Computed values

Hf4GeSi (P4/mcc), Ti substituting for Hf, 1 in 16 by optPBE-vdW -> density of states within about 0.4 eV of the Fermi energy 0.483 states/eV per atom
orthorhombic FrGaP (Immm), Si-for-P substitution, 16.7% Si-doped by DFT-r2SCAN -> density of states within about 0.4 eV of the Fermi energy 0.260 states/eV per atom
orthorhombic Ca5Ga2Al (Fmmm), neutral interstitial He atom, 32 atoms per supercell by HISS -> density of states within about 0.4 eV of the Fermi energy 0.480 states/eV per atom
K2VFCl4 (P4/mmm), neutral K vacancy, 32-atom cell by vdW-DF-cx -> density of states within about 0.4 eV of the Fermi energy 0.467 states/eV per atom, spin polarization near the Fermi level 100 %, total spin magnetic moment of the cell 7 Bohr magnetons, highest spin moment of any atom 1.674 Bohr magnetons
tetragonal Mg4Ag3Ga (P4/mmm), Cd-for-Ag substitution (site 2 of 2), sublattice concentration 1/12 by DFT-PBEsol (remark: doubtful) -> density of states within about 0.4 eV of the Fermi energy 0.278 states/eV per atom
orthorhombic Fe3Co2Ni7 (Pmmm) by DFT-PBEsol -> density of states within about 0.4 eV of the Fermi energy 0.831 states/eV per atom, spin polarization near the Fermi level -50.19 %, highest spin moment of any atom 2.719 Bohr magnetons
orthorhombic La2AgZn4Ge3 (C222), In-for-Ge substitution (4-fold site), sublattice concentration 1/9 by r2SCAN+SOC -> density of states within about 0.4 eV of the Fermi energy 0.278 states/eV per atom
hexagonal Ta4Mo3 (P6/mmm) by DFT-r2SCAN -> density of states within about 0.4 eV of the Fermi energy 0.784 states/eV per atom
tetragonal CaAlSi (I41md), Ga-for-Si substitution, sublattice concentration 1/10 by DFT-PBEsol -> density of states within about 0.4 eV of the Fermi energy 0.400 states/eV per atom
rhombohedral Hf4Ta11NbC12 (R3m) by OFR2 -> density of states within about 0.4 eV of the Fermi energy 0.409 states/eV per atom
VPd2Ag (P4/mmm) by DFT-r2SCAN -> density of states within about 0.4 eV of the Fermi energy 0.829 states/eV per atom
orthorhombic dicobalt carbide (Pnnm), Sb-for-Co substitution, sublattice concentration 1/16 by DFT-HSE06 -> density of states within about 0.4 eV of the Fermi energy 0.397 states/eV per atom